ωB97M-V//r²SCAN+rVV10 run on pristine monoclinic HfO2(-111), reaction Hf* + 4 CH3COOH(g) → Hf vacancy holding 4 H + Hf(CH3COO)4(g) at a top Hf atom (originally bonded to 6 O), 1.31 nm² surface cell (remark: r2SCAN+rVV10 missed its lab check on which materials etch; the last uptake includes an O atom's return to its site) finished: overall reaction energy, normalised to the number of atoms removed = -2.09 eV
HSE run on diamond cubic silicon, nearest-neighbor Au_{Si}–C_{Si} pair, charge -1, spin 1, about C3v symmetry, nucleus: Si with 4 Si at 2.36 Å, 6.22 Å from the atom with the most spin, mean of 3 alike (remark: the isotropic part lacks core polarization) finished: isotropic ²⁹Si hyperfine parameter A_iso = -6.88 MHz, ²⁹Si dipolar hyperfine coupling T (A∥ = a_iso + 2T) = -1.22 MHz
transition-state theory with Eckart tunneling on ωB97M-V//ωB97X-D3(BJ) run on gas-phase reaction WCl5 + Si(OOH)(OSiH3)3 → W(OOSi(OSiH3)3)Cl4 + HCl, second reactant: a molecular model of a hydroperoxide; surface modeled: silica (remark: not checked against measurements; strong spin-orbit coupling is left out) finished: log10 of the bimolecular rate constant in cm³/(molecule·s) at 100 °C (high-pressure limit) = -17.2, log10 of the bimolecular rate constant in cm³/(molecule·s) at 200 °C (high-pressure limit) = -17.1, log10 of the bimolecular rate constant in cm³/(molecule·s) at 300 °C (high-pressure limit) = -16.9, log10 of the bimolecular rate constant in cm³/(molecule·s) at 400 °C (high-pressure limit) = -16.8
r²SCAN-D4//ωB97X-D3(BJ) run on the gas-phase dissociation P(NCO)3 → P(NCO)2 + NCO (remark: not checked against measurements) finished: BDE(0 K) = 3.45 eV
rev-vdW-DF2//r²SCAN+rVV10 run on PCl3 adsorbed at the bare (-111) face of monoclinic ZrO2, coverage 0.75 per nm², reacted: split into PCl2 (on O and Zr) and Cl (on Zr), 1 P-Cl bond opened (remark: not checked against measurements; other products may be lower) finished: energy change on reactive adsorption of the gas-phase molecule (negative if exothermic) = -2.66 eV
rev-vdW-DF2 run on CH2CHNH2/NiSi(010) (Ni/Si-terminated, axis convention b < a < c) (remark: this method missed its lab check on binding energies) finished: harmonic Gibbs free energy of adsorption at 10 Pa and 200 °C = -0.91 eV, harmonic Gibbs free energy of adsorption at 10 Pa and 300 °C = -0.61 eV, harmonic Gibbs free energy of adsorption at 10 Pa and 400 °C = -0.31 eV
r²SCAN+rVV10 with PBEsol's Born charges and ε∞ run on rutile TiO2 with 2 Ti replaced by Y and 1 oxygen vacancy in a supercell of 8 formula units, epitaxial (001) film at -2% biaxial strain, lowest in energy of the configurations tested, Imm2, referred to ideal rutile axes, a ≤ b, mechanically clamped monodomain at 0 K (remark: this method missed its lab check; undoped rutile TiO2 comes out much too soft) finished: ΔD/(ε0 ΔE) normal to the film between E = ±1 MV/cm = 55.2, induced polarization along the film normal at E = 1 MV/cm = 4.80 μC/cm2, stored energy density at an out-of-plane field of 1 MV/cm = 2.39 J/cm³
transition-state theory on rev-vdW-DF2//r²SCAN+rVV10 (no better than guessing on published processes) run on bare Cu(111) versus hydroxylated monoclinic ZrO2(-111), with 4.5 bridging OH per nm², initial uptake of tetrakis(dimethylamido)zirconium with no inhibitor, gas-phase precursor at a pressure of 10 Pa (remark: this method missed its lab check on sticking probabilities; first steps on ideal surfaces, not a film's selectivity; this approach missed its lab check on selectivity; uptake on Cu(111) may be too high; uptake on ZrO2 may be too high) finished: log10 of the ratio of the uptake rate on Cu(111) to that on ZrO2 at 150 °C = -0.1, log10 of the ratio of the uptake rate on Cu(111) to that on ZrO2 at 250 °C = -1.1, log10 of the ratio of the uptake rate on Cu(111) to that on ZrO2 at 350 °C = -2.2
r²SCAN+rVV10 run on gaseous tetrakis(tert-butoxo)titanium (Ti(OtBu)4), C atom (bonded to 3 H and C; one of 12 alike), isolated molecular species finished: bond length d(C-H) = 1.09 Å, d_C-C = 1.52 Å
LAK + Boltzmann transport with a constant relaxation time run on NaZnSb (P4/nmm), r2SCAN structure (remark: the same calculation in r2SCAN missed its lab check on Hall coefficients for a constant mean free path; its Fermi surface is small, so slight doping could change this greatly; it has a gap, or nearly one, in some functional, so may be no metal; so anisotropic that a polycrystal's value can lie far from the mean) finished: ordinary RH (B ∥ a, B → 0, 295 K) = 217 ×10⁻¹⁰ m³/C, low-field ordinary RH (295 K, H ∥ c) = -204 ×10⁻¹⁰ m³/C, ordinary ⟨RH⟩ (295 K, B → 0, orientation average) = 76.7 ×10⁻¹⁰ m³/C
r²SCAN run on amorphous In-Zn-O with In:Zn = 1:2, O atom (bonded to 4 In; 3.19 Å from the defect) at interstitial H (charge +1; as a hydroxyl; nearest metals Zn at 2.4 Å, Zn at 2.6 Å, Zn at 2.6 Å, In at 2.7 Å and Zn at 2.8 Å) (remark: such values missed their lab check; a learned potential made the glass) finished: nuclear quadrupole coupling constant C_Q of ¹⁷O = -1.97 MHz, asymmetry parameter η of the electric field gradient tensor = 0.39
r²SCAN run on InPd3 (Pm-3m) (remark: not checked against measurements) finished: combined area of the spin-up and spin-down Fermi surfaces = 30.7 Å⁻², vF (Fermi-surface average) = 5.99 ×10⁵ m/s, DOS at EF = 0.749 states/(eV atom)
ωB97X-D3(BJ) run on gaseous BH2(NMe3), name: dihydrido(trimethylamine)boron finished: central atom–ligand distance d(B–H) = 1.206 Å, d(B–N) = 1.615 Å, θ_H-B-H = 123 deg, H–B–N angle = 110 deg
r²SCAN on HSE06 geometries run on beta-silicon nitride (P63/m), nearest-neighbor Ge_{Si}–Va_{Si} pair, charge -1, spin 1/2, about C1 symmetry, nucleus: Ge with 4 N at 1.80 to 1.87 Å, part of the defect, 3.73 Å from the atom with the most spin (remark: the isotropic part lacks core polarization) finished: a_iso(⁷³Ge) = -0.05 MHz, ⁷³Ge axial hyperfine parameter b (defined by A∥ = a + 2b) = -0.05 MHz
LC-ωPBE-D3(BJ)/SMD//B3LYP-D4 run on the aqueous cleavage of the Si-Si bond of Si(SiH3)(OH)2-SiH3 (a cluster model of silicon) by HF2⁻ with NH4⁺, 3 further explicit waters, etchant at 1 mol/L, its parts already together, associative path (remark: this method missed its lab check) finished: ΔG‡(25 °C, largest rise from reactants or any earlier minimum) = 74.6 kJ mol⁻¹, log10 of the per-bond transition state theory rate in s⁻¹ at 25 °C with 1 M preformed etchant complex = -0.3
harmonic transition-state theory on optB88-vdW//rev-vdW-DF2 run on surface decomposition of CH3CH(CH2)NC(CH3)NCH(CH3)CH3* to CH3CH(CH3)NC(CH3)NC(CH2)CH3* + H* on the Al termination of θ-CuAl2(001) (remark: the same calculation in rev-vdW-DF2 missed its lab check on barriers) finished: 200 °C forward rate constant, log10(k/s⁻¹) = 3.8, 300 °C forward rate constant, log10(k/s⁻¹) = 5.4, 400 °C forward rate constant, log10(k/s⁻¹) = 6.6, lg(k_rev/s⁻¹) at 300 °C, site-normalised, unit coverages = 6.9
r²SCAN+rVV10 run on clean InN(10-10) surface, reaction H2O(g) → OH* + H* (dissociative adsorption; OH goes to the In atom and H to the N atom) at two bonded surface atoms (bare In and bare N), 1.61 nm² surface cell finished: zero-point energy correction to the adsorption energy before reaction = 0.07 eV, zero-point energy correction to the reaction energy from the separated reactants to the product = 0.09 eV
r²SCAN+rVV10 run on Ru(acac)3 adsorbed on amorphous Al2O3 with 7.2 OH per nm², non-dissociative adsorption, θ = 0.45 nm⁻² (remark: partly dissociated, with a bond stretched by over 18%; one small patch, and a learned potential made the glass; the surface is metastable, as it has a lower form; a bond of the surface opens) finished: total Bader charge summed over the adsorbate atoms, net of nuclear charge = -0.14 e, adsorption-induced vacuum level shift = -1.02 eV, absolute net spin population of the adsorbate from Hirshfeld analysis = 0.96 μB
RPBE ΔSCF on r²SCAN+rVV10 geometries run on Mo(110)-(2×1)-O (θ = 1/2, 3-fold hollow sites), N atom (bonded to 2 C and Hf; one of 2 alike) of intact adsorbed Hf(NMe2)4, θ = 0.89 nm⁻² (remark: not checked against measurements; partly dissociated, with a bond stretched by over 18%; at best metastable, as a reacted form is lower; the hole is probably overscreened in this small cell) finished: vacuum-referenced N 1s binding-energy shift (work function of the adsorbate-free surface added) vs. N bonded to 2 C and Hf in gas-phase tetrakis(dimethylamino)hafnium = 0.00 eV
scalar-relativistic r²SCAN run on an isolated pair of neutral Fe and Ge atoms, lowest electronic state found, classical scattering by the repulsive part of the potential, by centre-of-mass energy (remark: not checked against measurements) finished: momentum transfer cross-section σmt at a collision energy of 100 eV = 3.59 Å², momentum transfer cross-section σmt at a collision energy of 300 eV = 2.24 Å², momentum transfer cross-section σmt at a collision energy of 1000 eV = 1.17 Å², momentum transfer cross-section σmt at a collision energy of 3000 eV = 0.594 Å²
harmonic transition-state theory on optB88-vdW//rev-vdW-DF2 run on the reaction Rh(CH3CH(CH2)CH3)Cl2* → Rh(CH3C(CH2)CH3)Cl2* + H* on Al/Rh-terminated RhAl(110) (remark: the same calculation in rev-vdW-DF2 missed its lab check on barriers; the saddle is mainly another motion than the bond's breaking; further bonds break past the saddle) finished: 200 °C forward rate constant, log10(k/s⁻¹) = 10.4, 300 °C forward rate constant, log10(k/s⁻¹) = 10.8, 400 °C forward rate constant, log10(k/s⁻¹) = 11.1, lg(k_rev/s⁻¹) at 300 °C, site-normalised, unit coverages = 6.4
RPBE on r²SCAN+rVV10 geometries run on single Cu atom on freestanding monolayer 1H-WSe2 with one W and three adjacent Se atoms removed from the upper face (remark: not checked against measurements; leaving the opening costs more) finished: activation energy for passing through the sheet from above, starting from the landing site = 0.00 eV, energy barrier for penetration through the sheet from below, measured from the landing site = 0.01 eV
RPBE-D3//r²SCAN+rVV10 run on AlMe3 adsorbed on 4H-SiC(0001), with one OH on each top Si atom, non-dissociative adsorption, θ = 1.02 nm⁻² (remark: not checked against measurements; an idealized termination; counts from the monomer, though the vapour can be largely dimers) finished: adsorption energy, defined as E(adsorbate/surface) − E(surface) − E(free adsorbate) = -0.57 eV
B2GP-PLYP-D3(BJ)//ωB97X-D3(BJ) run on gas-phase dissociative electron attachment e⁻ + MoCpF2 → MoF2 + Cp⁻ (remark: not checked against measurements; a ground state's spin is unsure) finished: 0 K thermochemical limit for the reaction = 1.86 eV